Simulation summary

formula  symmetry  system  theory  remark  result
gaseous Si(NH2)(OMe)3  -  name: aminotrimethoxysilane  binary-encounter-Bethe (BEB) theory on G0W0 levels//ωB97X-D3(BJ)  not checked against measurements  total electron-impact ionization cross section at 100 eV 19.5 Å²; total electron-impact ionization cross section at 200 eV 16.0 Å²; total electron-impact ionization cross section at 500 eV 9.61 Å²; total electron-impact ionization cross section at 1000 eV 5.88 Å²
reconstructed clean m-HfO2(001) surface, subsequently with O exchanged for 2 Cl (0.9 per nm²)  -  recoil ejection of Cl from the surface, kick along the outward normal to the Cl atom, which has 1 Cl-Hf bond to the surface and is outermost, 1.06 nm² cell at 0 K, one trajectory after a recoil of 6.837 eV  r²SCAN molecular dynamics  the fragment may still share charge with the slab where its flight was stopped  rise of the Cl (at 8.82 fs) 0.53 Å; rise of the Cl (at 18.62 fs) 1.06 Å; rise of the Cl (at 27.73 fs) 1.50 Å; rise of the Cl (at 39.95 fs) 2.03 Å; rise of the Cl (at 53.72 fs) 2.55 Å; rise of the Cl (at 69.08 fs) 3.07 Å
Cs/1T-HfS2 monolayer with one upper-face S monovacancy (one Cs atom, no substrate)  -  at the transition state for passing through  r²SCAN+rVV10  -  height above the sheet's mid-plane -0.77 Å; Bader charge of Cs 0.73 e; shortest Cs-S distance 2.99 Å; shortest Cs-Hf distance 3.57 Å; deformation energy of the sheet 5.02 eV
gaseous ZrClBr  -  name: bromochlorozirconium  G0W0@ωB97X-D3(BJ)//ωB97X-D3(BJ)  not checked against measurements  binding energy of occupied level 1 (counted from the highest, with levels of like energy grouped) 7.6 eV; binding energy of occupied level 2 (counted from the highest, with levels of like energy grouped) 8.0 eV; binding energy of occupied level 3 (counted from the highest, with levels of like energy grouped) 11.0 eV; binding energy of occupied level 4 (counted from the highest, with levels of like energy grouped) 11.5 eV; binding energy of occupied level 5 (counted from the highest, with levels of like energy grouped) 12.1 eV; binding energy of occupied level 6 (counted from the highest, with levels of like energy grouped) 13.1 eV
Ga7AlAs8  F-43m  B on As's site, an ordered alloy, on the 16e site with 4 Ga neighbours at a mean 2.46 Å  r2SCAN  -  distance from the B atom to its nearest neighbour, Ga (charge 0) 2.05 Å; displacement of the B atom from the lattice site (charge 0) 0.09 Å
a-InGaZnO (In:Ga:Zn = 1:3:2)  -  Zn atom (neighbours O at 1.87, 1.89 and 1.90 Å; nearest metal Zn at 2.78 Å; 2.33 Å from the defect) at an O vacancy (charge +2; the missing O was bonded to 1 In, 1 Ga and 2 Zn; nearest metals Ga at 1.9 Å, Zn at 2.3 Å, Zn at 2.3 Å, In at 2.8 Å and Zn at 3.4 Å)  LAK ΔSCF on r²SCAN geometries  not checked against measurements; a learned potential made the glass; without the cell's charged background, about 0.2 eV higher per unit of positive charge  core-level Zn 2p binding-energy shift (relative to its element's mean in the defect-free film) 0.61 eV
amorphous In-Zn mixed oxide with a molar In-to-Zn ratio of 1:2  -  Zn atom (bonded to 5 O; to 4 O without the defect; 2.55 Å from the defect) at an O vacancy (charge 0; the missing O was bonded to 2 In and 2 Zn; nearest metals In at 1.8 Å, Zn at 1.8 Å, Zn at 2.5 Å, In at 2.7 Å and Zn at 3.1 Å)  HSE06 on r²SCAN geometries  such values missed their lab check; a learned potential made the glass  quadrupole coupling C_Q of ⁶⁷Zn -26.2 MHz
third transition state for Ge–O bond cleavage in Ge(OH)3-OGe(OH)3 (GeO2 cluster model) by H3PO4 in water  -  1 further explicit water, etchant at 1 mol/L, associative path; at this point: 2 H transfers  ωB97M-V/SMD//B3LYP-D4  -  Ge-O Wiberg bond order (bond to the leaving group) 0.58; intrinsic atomic orbital charge on the central Ge 1.75 e; intrinsic atomic orbital charge on the leaving O -0.82 e
polar orthorhombic (Pca21) HfO2 with Er on 6.25% of the cation sites and compensating vacancies on 1.56% of the O sites  -  (111) film at -2% biaxial strain, one quasi-random Hf30Er2O63 cell, uniform polarization reversal through the tetragonal structure  r2SCAN  the same calculation in r2SCAN+rVV10 missed its lab check; real films switch at far lower fields  intrinsic coercive field from the path's steepest slope (forward) 12.1 MV/cm; intrinsic coercive field from the path's steepest slope (backward) 10.9 MV/cm
N on Si's site near the interface of nitrided SiO2 on Si(001)  -  2.6 Å into the Si from interface 1  TASK  one site in one model; shallow levels aren't counted; includes a wider rearrangement of the stack; its rebonding leaves an atom further out short of a bond  stable charge with the Fermi level at the VBM of Si 1 e; stable charge with the Fermi level at the CBM of Si -1 e
atomic H on the Mo(100) surface  -  the most weakly bound atom of an adsorbed layer of 10.1 H atoms/nm² (8 per cell), with the others left on the surface, most stable site  rev-vdW-DF2  -  height of H above the clean surface's top atoms 1.10 Å; distance from H to the nearest Mo 1.88 Å; distance from H to the nearest other H of the layer 2.37 Å; Bader charge of H -0.40 e
Al(CH3)3* decomposition into Al(CH3)2* and CH3* on the Ru(0001) surface carrying 2.5 acac groups per nm²  -  1.59 nm² cell, acac: acetylacetonate  harmonic transition-state theory on rev-vdW-DF2  this method missed its lab check on clean surfaces' barriers; an adsorbed state may be short-lived; the barrier may be too low, as DFT didn't follow the whole path; the saddle is mainly another motion than the bond's breaking; may be too fast, as any rise to the separated fragments isn't counted  log10 of the forward rate constant in s⁻¹ (200 °C) 9.3; log10 of the forward rate constant in s⁻¹ (300 °C) 9.8; log10 of the forward rate constant in s⁻¹ (400 °C) 10.2